DFT (r2SCAN) run on amorphous In-Ga-Zn oxide (In:Ga:Zn = 10:1:1), In atom (bonded to 5 O; 3.25 Å from the defect) at an O vacancy holding one H (charge -1; as H on metal; the missing O was bonded to 3 In and 1 Zn; nearest metals In at 2.1 Å, In at 2.1 Å, Zn at 2.2 Å, In at 2.6 Å and Zn at 3.7 Å) (remark: such values missed their lab check, which had only other elements; a learned potential made the glass; it may ionize in a larger cell; metals trap two of the electrons, and in HSE06 such forms are almost never as stable as charge +1; the sign means little, as η is near 1) finished: quadrupole coupling C_Q of ¹¹⁵In = 188 MHz, field-gradient asymmetry η = 0.98
harmonic transition-state theory on rev-vdW-DF2 run on formation of ScCl2* and Cl* from ScCl3* on the Al/Sc-terminated Al3Sc(111) slab with CH3CH(CH2)CH3 preadsorbed at a surface density of 3.4 nm⁻², 1.16 nm² surface supercell (remark: this method missed its lab check on clean surfaces' barriers; the layer rearranges into a higher form than its reference, and a lower one may exist; the saddle has no imaginary mode on a rigid slab; may be too fast, as any rise to the separated fragments isn't counted) finished: log10 of the forward rate constant in s⁻¹ (200 °C) = 7.4, log10 of the forward rate constant in s⁻¹ (300 °C) = 8.3, log10 of the forward rate constant in s⁻¹ (400 °C) = 8.9
rev-vdW-DF2 run on HCl(ad) → Cl(ad) + H(ad) on the Si-terminated NbSi2(10-12) slab pre-dosed with 3.9 SiCl per nm², 1.53 nm² surface supercell (remark: this method missed its lab check on clean surfaces' barriers) finished: activation barrier from the adsorbed reactant = 0.25 eV, reverse activation barrier from the separately adsorbed products = 1.08 eV, energy of the transition state relative to the gas-phase reactant = -0.03 eV
DD-RSH-CAM run on zircon-type ZrSiO4, interstitial ruthenium atom (Ru_{i}) (remark: a lower state may be missing; less sure for a partly filled d or f shell; this method missed its lab check) finished: transition level above valence band (+4/+3) = 1.41 eV, transition level below conduction band (+4/+3) = 6.59 eV, transition level above valence band (+3/+2) = 2.78 eV, transition level below conduction band (+3/+2) = 5.22 eV, transition level above valence band (+2/+1) = 5.11 eV, transition level below conduction band (+2/+1) = 2.89 eV
ωB97X-D3(BJ) run on gas-phase reaction Hf(CH3O)3Cp + cyclo[NHSiH2NHSiH2] → Hf(NHSiH2NHSiH2OCH3)(CH3O)2Cp, second reactant: a molecular model of a silazane ring of two Si; surface modeled: silicon nitride (remark: the new group bends back onto the metal, which a surface may not allow) finished: Hf-O distance (broken bond, in the product) = 4.96 Å, Hf-O Mayer bond order (broken bond, in the product) = 0.00, Hf-N distance (new bond in the product) = 2.11 Å, Hf-N Mayer bond order (new bond in the product) = 0.90, Si-O distance (new bond in the product) = 1.66 Å, Si-O Mayer bond order (new bond in the product) = 1.11
transition-state theory on rev-vdW-DF2//r²SCAN+rVV10 run on OH-terminated anatase TiO2(001) with 4.7 terminal OH groups per nm², reaction O-H* + TiCp(NMe2)3 → O-Ti(NMe2)3* + CpH (first ligand exchange), surface cell area 1.28 nm² (remark: r2SCAN+rVV10 missed its lab check on barriers; a barrierless path may exist; a lower path may exist; charge probably enters the slab's conduction band, so it's sensitive to the k-mesh and method) finished: log10 of the rate constant of crossing the barrier in s⁻¹ (from the adsorbed state, 100 °C) = 1.7, log10 of the rate constant of crossing the barrier in s⁻¹ (from the adsorbed state, 200 °C) = 4.1, log10 of the rate constant of crossing the barrier in s⁻¹ (from the adsorbed state, 300 °C) = 5.7, log10 of the rate constant of crossing the barrier in s⁻¹ (from the adsorbed state, 400 °C) = 6.9
r²SCAN-D4/SMD//B3LYP-D4 run on Si–Ge bond oxidation in Si(GeH3)(OH)2-GeH3 (SiGe cluster model) by aqueous H2O2, 1 further explicit water, etchant at 1 mol/L, an alternative to the lowest path found, one-step oxidation (remark: this method missed its lab check; ωB97M-V's barriers for Ge and SiGe are far above those from measured etch rates) finished: Gibbs energy barrier at 25 °C (largest rise from the reactants or any minimum reached first) = 56.1 kJ/mol
ωB97X-D3(BJ) run on gaseous LaCl3(thf), name: trichloro(tetrahydrofuran)lanthanum finished: zero-point energy = 3.328 eV
LC-ωPBE-D3(BJ)/SMD//B3LYP-D4 run on Si-O bond breaking by HF(aq) in SiO2 modeled as a Si(OH)F2-OSiH3 cluster, explicit solvation by 6 further H2O, 1 mol dm⁻³ etchant, by an associative mechanism (remark: this method missed its lab check) finished: Gibbs energy of the reactant complex relative to the separated reactants (25 °C) = 18.2 kJ/mol, Gibbs energy of the first transition state relative to the separated reactants (Si-F forms, 25 °C) = 32.5 kJ/mol, Gibbs energy of the first intermediate relative to the separated reactants (adduct, 25 °C) = 5.2 kJ/mol, Gibbs energy of the second intermediate relative to the separated reactants (adduct, 25 °C) = 32.9 kJ/mol, Gibbs energy of the third transition state relative to the separated reactants (Si-O breaks, 25 °C) = 46.6 kJ/mol, Gibbs energy of the product complex relative to the separated reactants (25 °C) = 19.3 kJ/mol
r²SCAN with a full core hole run on amorphous In-Ga-Zn-O (In:Ga:Zn = 2:1:3), O atom (neighbours Ga at 1.86 Å (which has 4 O), Ga at 1.96 Å (5 O), In at 2.24 Å (6 O), Ga at 2.33 Å (5 O)), melt-quench model no. 1, without defects, 1 eV smearing, energy calibration from the experimental ZnO peak position (remark: not checked against measurements; a learned potential made the glass) finished: peak cross-section of the O K-edge absorption (1st of 2 peaks) = 1.34 Mb, peak cross-section of the O K-edge absorption (2nd of 2 peaks) = 0.67 Mb
ωB97M-V/SMD//B3LYP-D4 run on HF-induced Si–Si bond scission in the silicon model cluster SiH(SiH3)2–SiH3 in the aqueous phase, etchant 1 mol dm⁻³, 1 additional explicit solvent water, associative mechanism (remark: this method missed its lab check; the change with temperature is unreliable) finished: Gibbs energy barrier at 80 °C (largest rise from the reactants or any minimum reached first) = 167.5 kJ/mol, log10 of the Eyring rate per bond in s⁻¹ (80 °C, 1 mol/L of etchant) = -11.9
PBE0-D3(BJ)//ωB97X-D3(BJ) run on gaseous Sc(NHMe)3, name: tris(methylamido)scandium (remark: not checked against measurements) finished: vertical ionization energy = 7.57 eV, adiabatic ionization energy = 7.41 eV
r²SCAN-D4//ωB97X-D3(BJ) run on reaction of PtHCl(CO)2 with H2 to form PtH2(CO)2 and HCl in the gas phase (remark: the same calculation in ωB97M-V missed its lab check on activation energies) finished: activation enthalpy at 298 K (from separated reactants, singlet path) = 113.5 kJ/mol
HSE06//r²SCAN+rVV10 run on 4H-SiC(0001), with one H on each top Si atom, after replacing 3.1 H per nm² by I, reaction H(surface) + HI(g) → I(surface) + H2(g), 0.98 nm² cell (remark: r2SCAN+rVV10 missed its lab check on metals; on the hexagonally stacked one of this polytype's two terraces) finished: mean reaction energy (from zero up to this coverage) = -0.54 eV, mean reaction energy (from 1.0 per nm² up to this coverage) = -0.53 eV
DFT (r2SCAN) run on trigonal Pt2Al3 (space group P-3m1, no. 164), freestanding NW (wire axis ∥ [0001], D = 1.25 nm), longitudinal transport at 300 K, one 40-atom Al24Pt16 unit per period, from projections onto atom-centered spheres finished: share of the ballistic conductance (on the undercoordinated atoms) = 68.0 %
HSE06-D3//r²SCAN+rVV10 run on phenol adsorbed on bare monoclinic ZrO2(-111), coverage 0.75 per nm², reacted: split into C6H5O (on Zr) and H (on O), 1 O-H bond opened (remark: other products may be lower) finished: reactive adsorption energy from the gas (negative if exothermic) = -2.30 eV
RPBE//rev-vdW-DF2 run on the reaction Rh(C2H4)(acac)* → Rh(acac)* + C2H4* on Rh(100), acac: acetylacetonate finished: activation barrier from the adsorbed reactant = 0.76 eV
ωB97M-V/SMD//B3LYP-D4 run on In(OH)2(H2O)–AsH2 + H2O (aqueous In–As cleavage, InAs cluster model), hydrolysis in pure water, 4 additional explicit water molecules (remark: this method missed its lab check; includes the metal's uptake of water; the metal may hold too few waters) finished: Gibbs energy of the reactant complex relative to the separated reactants (25 °C) = -7.7 kJ/mol, Gibbs energy of the first transition state relative to the separated reactants (H transfer, 25 °C) = 93.6 kJ/mol, Gibbs energy of the intermediate relative to the separated reactants (with the bond whole and no new group other than water on the metal, 25 °C) = 39.2 kJ/mol, Gibbs energy of the product complex relative to the separated reactants (25 °C) = 38.4 kJ/mol
DFT (r2SCAN) run on Cd-doped wurtzite ZnS with Cd on 8.33% of cation sites, stress-free, one Zn44Cd4S48 SQS, homogeneous ferroelectric reversal along the path through the layered-hexagonal nonpolar reference (remark: not checked against measurements) finished: switching barrier = 332.5 meV per formula unit, energy of the reversed state relative to the start, with the dopants left in place = 0.0 meV per formula unit, spontaneous polarization (half the charge switched along c) = 62.5 μC/cm²
transition-state theory on r²SCAN+rVV10 run on (101) surface of α-cristobalite SiO2 with a single-silanol density of 4.9 nm⁻², etch step (*CH2)2(*O)SiF + HF(g) + NH3(g) → (*CH2)2SiF2 + *OH + NH3(g) (HF breaking the Si-O back bond, with NH3 as the proton's relay; CH2 in place of two of the site's O neighbours), 1.63 nm² supercell (remark: this method missed its lab check on barriers) finished: log10 of the rate constant of crossing the barrier in s⁻¹ (from the adsorbed state, 25 °C) = -18.5, log10 of the rate constant of crossing the barrier in s⁻¹ (from the adsorbed state, 250 °C) = -6.1, log10 of the rate constant of crossing the barrier in s⁻¹ (from the adsorbed state, 600 °C) = 0.5
hybrid DFT (HSE06) run on alpha-Al2O3, carbon-yttrium pair (C_{O}–Y_{Al}), charge -1, spin 1/2, about C1 symmetry, nucleus: C with 3 Al at 1.89 to 1.96 Å and 1 Y at 2.20 Å, part of the defect and with the most spin finished: principal ¹³C hyperfine value (smallest in size) = -22.5 MHz, principal ¹³C hyperfine value (middle in size) = -23.0 MHz, principal ¹³C hyperfine value (largest in size) = 175 MHz, core-polarization part of the isotropic ¹³C hyperfine coupling = -74.0 MHz
r²SCAN+rVV10//rev-vdW-DF2 run on CH adsorbed on Ni-terminated δ-Ni2Si(100) (axes b < a < c) precovered with 13.4 Si per nm², 1.05 nm² cell (remark: the same calculation in rev-vdW-DF2 missed its lab check on clean surfaces) finished: formation energy (against CH4(g) and H2(g)) = 0.66 eV, change in adsorption energy from the clean surface (positive if weaker) = -0.95 eV
r²SCAN on HSE06 geometries run on diamond cubic Si, gold-manganese pair (Au_{Si}–Mn_{i}), charge 0, spin 2, about Cs symmetry, nucleus: Si with 4 Si at 2.35 to 2.42 Å and 1 Mn at 2.77 Å, 2.77 Å from the atom with the most spin (remark: sensitive to the k-mesh) finished: net spin on the atom (in its Voronoi cell) = 0.030 electrons
hybrid DFT (HSE06) run on bilayer of a-Al2O3 on top of a-InGaZnO4, O atom (bonded to 1 N at 1.48 Å and 2 Al at 1.83 to 1.96 Å; bonded to the added N; 1.3 Å into the amorphous Al2O3 from the interface) at an O vacancy with added N (charge +4; spin moment 1 μB; 0.4 Å into the amorphous Al2O3 from the interface) in a stack (remark: one small model of the interface; includes a wider rearrangement of the stack; an unsure alignment; atoms move off their sites; the passivant doesn't stay bonded at the defect) finished: intrinsic-atomic-orbital (IAO) charge of O (ground state) = -0.54 e
DD-PBE0 on HSE06 geometries run on wurtzite GaN (space group P6_3mc, no. 186), manganese-lithium pair (Mn_{Ga}–Li_{i}), charge 0, spin 5/2, about Cs symmetry, nucleus: Ga with 4 N at 1.90 to 2.02 Å and 1 Li at 2.33 Å, 3.42 Å from the atom with the most spin, mean of 2 alike (remark: the isotropic part lacks core polarization) finished: isotropic ⁶⁹Ga hyperfine coupling a = 13.1 MHz, axial ⁶⁹Ga hyperfine coupling b (A∥ = a + 2b) = 0.71 MHz
DFT (r2SCAN) run on amorphous In-Ga-Zn-O (In:Ga:Zn = 1:1:4), O atom (bonded to 1 In and 3 Zn; 3.38 Å from the defect) at interstitial H (charge +1; as a hydroxyl; nearest metals Zn at 2.4 Å, Zn at 2.4 Å, Zn at 2.4 Å, Zn at 2.6 Å and In at 2.7 Å) (remark: such values missed their lab check; a learned potential made the glass; includes a lasting rearrangement of the glass; the sign means little, as η is near 1) finished: quadrupole coupling C_Q of ¹⁷O = 1.59 MHz, field-gradient asymmetry η = 0.94
optB88-vdW on rev-vdW-DF2 geometries run on bare Ir(111) surface, ordered monolayer of the alkyne C6H10 (R-C≡CH → RCC* + ½ H2, R = butyl), packing density 4.49 molecules/nm², 2 per supercell (remark: not checked against measurements; noisy by about 0.05 eV) finished: work function of the uncoated surface = 5.77 eV
LAK on r²SCAN geometries run on amorphous In-Ga-Zn oxide (In:Ga:Zn = 1:2:1), O atom (bonded to 1 In, 1 Ga and 2 Zn; 2.59 Å from the defect) at interstitial H (charge -1; as H on metal; nearest metals Ga at 1.6 Å, Zn at 2.6 Å, Ga at 2.8 Å, Zn at 2.9 Å and In at 3.0 Å) (remark: such values missed their lab check; a learned potential made the glass; usually not the lowest form at this charge; includes a lasting rearrangement of the glass; the sign means little, as η is near 1) finished: quadrupole coupling C_Q of ¹⁷O = 2.50 MHz
DD-r²SCAN run on zincite (ZnO), rhenium-on-zinc substitution (Re_{Zn}), ground-state configuration in each charge state (remark: not checked against measurements) finished: lowest principal value of the elastic dipole (positive if it expands the crystal) (charge +2, Fermi level at the valence band top) = 6.6 eV, middle principal value of the elastic dipole (positive if it expands the crystal) (charge +2, Fermi level at the valence band top) = 10.7 eV, highest principal value of the elastic dipole (positive if it expands the crystal) (charge +2, Fermi level at the valence band top) = 17.6 eV
a mean-field microkinetic model on r²SCAN+rVV10//rev-vdW-DF2 (worse than guessing on published processes) run on thermal ALD of RuAl on Al-terminated RuAl(100) from RuCp2, then AlH(CH3)2, doses: 10 Pa for 2 s then 100 Pa for 10 s, with 5 s purges (remark: this model missed its lab check; the model has no sink for the precursor's carbon, so any that stays limits growth; the cycles deposit an excess of the co-reactant's metal, with solid Al4C3 favoured; the co-reactant alone keeps depositing its own metal) finished: net Ru growth per cycle (300 °C) = 0.017 atoms/nm²
DFT (r2SCAN) run on CuAu-ordered Ga0.5Al0.5As (space group P-4m2, no. 115), iron-on-aluminum substitution (Fe_{Al}), alloy with an ordered atomic arrangement finished: unpaired electrons (charge 0) = 5, unpaired electrons (charge -1) = 4, local moment on the Fe atom (charge 0, in its PAW sphere) = 3.58 μB, local moment on the Fe atom (charge -1, in its PAW sphere) = 3.27 μB
PBEsol on HSE06 geometries run on monoclinic HfO2 (space group P21/c), Sn on Hf's site next to interstitial N, charge 0, spin 1/2, about C1 symmetry, nucleus: Hf with 6 O at 2.03 to 2.23 Å and 1 N at 2.41 Å, 2.41 Å from the atom with the most spin (remark: the isotropic part lacks core polarization) finished: isotropic ¹⁷⁷Hf hyperfine coupling a = 41.7 MHz, axial ¹⁷⁷Hf hyperfine coupling b (A∥ = a + 2b) = 5.60 MHz